Simulation summary

We ran vdW-DF-cx on monoclinic rubidium gold iodide RbAuI₃ [C2/m] and found that its heat of formation is -0.65 eV/atom.